First-principles data

tetragonal B1 C1 Ni1 Y1 (P4/nmm) was studied in r²SCAN, where its lowest plasmon equals 6.10 eV and its interband onset equals 0.45 eV. Within r²SCAN, monoclinic P3 Tc2 (C2/m) is found to have a lowest plasmon of 23.12 eV and a width of hyperbolic range of 0.01 eV. hexagonal Rh1 Sc1 Sn1 (P-62m) was studied in r²SCAN, where its lowest plasmon equals 11.10 eV and its width of hyperbolic range equals 0.25 eV. Within r²SCAN, tetragonal Ge12 In1 Ni4 Yb7 (P4/m) is found to have a lowest plasmon of 15.40 eV and a width of hyperbolic range of 0.00 eV. Within r²SCAN, cubic P6 Pd20 Y3 (Fm-3m) is found to have a lowest plasmon of 16.53 eV. Within r²SCAN, orthorhombic Cu1 Pd2 Sn1 (Pmma) is found to have a lowest plasmon of 14.33 eV. Co3AlSi5 (C2/c) was studied in r²SCAN, where its lowest plasmon equals 19.86 eV. Hf6Rh7Al16 (Fm-3m) was studied in r²SCAN, where its lowest plasmon equals 18.74 eV. Rh4B3 (R-3m) was studied in r²SCAN, where its lowest plasmon equals 13.14 eV and its width of hyperbolic range equals 0.00 eV. Within r²SCAN, CaRh3Ge2 (P6/mmm) is found to have a lowest plasmon of 12.91 eV and a width of hyperbolic range of 0.00 eV. rhombohedral Ni3 Pb2 S2 (R-3m) was studied in r²SCAN, where its lowest plasmon equals 15.46 eV and its width of hyperbolic range equals 0.00 eV. Within r²SCAN, hexagonal B2 Ir6 Sn5 (P-62m) is found to have a lowest plasmon of 20.57 eV and a width of hyperbolic range of 0.00 eV. tetragonal Ni4 P2 Zr1 (P4_2/mnm) was studied in r²SCAN, where its lowest plasmon equals 19.99 eV. Within r²SCAN, tetragonal As1 B2 Ir5 Mg2 (P4/mbm) is found to have a lowest plasmon of 23.41 eV and a width of hyperbolic range of 0.00 eV. Within r²SCAN, hexagonal Cu6 Ga1 Si1 (P-6m2) is found to have a lowest plasmon of 16.07 eV. monoclinic Al1 Au1 (P2_1/m) was studied in r²SCAN, where its lowest plasmon equals 13.08 eV and its width of hyperbolic range equals 0.00 eV.